With r2SCAN meta-GGA, we obtain for Fe₂NiPt₄Cu (P4mm) a NN Ni–Pt separation of 2.60 Å, a NN Fe–Pt separation of 2.65 Å and a NN Pt–Cu separation of 2.65 Å.

With r2SCAN meta-GGA, we obtain for Pd8Au2B (Imm2) a real part of the dielectric constant at a wavelength of 633 nm of -6.3 and an imaginary part of the dielectric function at 633 nm of 19.

Calculations on Sr₂MgZn₄Ge₃ (P4̄m2) with r2SCAN meta-GGA yield a density of states at the Fermi energy of 0.21 per eV per atom.

With r2SCAN meta-GGA, we obtain for K₃Mg₂SbO₆ (C2/m) a computed smallest direct band-gap energy Eg,dir of 4.21 eV and a bandgap calculated with spin–orbit coupling (SOC) of 4.00 eV.